First-principles data

Q: What does HISS give for the complex formed by In at the Hf position and H at an interstitial site (In_Hf–Hᵢ) in m-HfO₂ (net magnetization 1 μB (q = -1), 0 μB (q = -2), metastable geometry for q = -1) (remark: one charge is never the lowest (negative U); the pair isn't bound at some charges; such values missed their lab check)?
A: The Eem for electron capture at q = -1 (vertical, if radiative) is 0.77 eV and the vertical absorption energy for exciting an electron from the defect at charge -2 to the conduction band is 4.95 eV.

Task: estimate the HSE06 result for Se at the O position (SeO) in monoclinic ZrO₂ (space group P2₁/c) (on O bonded to 3 Zr at 2.09 Å on average, magnetization 1 μB per cell at charge +3 and 0 μB per cell at charge +2) (remark: it has rearranged away from the named sites; one charge is never the lowest (negative U); the host also self-traps holes; such energies were too low in their lab check).
Answer: vertical emission energy for radiative hole capture at charge state +2 0.43 eV and vertical absorption energy for exciting a valence band electron to the defect at charge +3 2.41 eV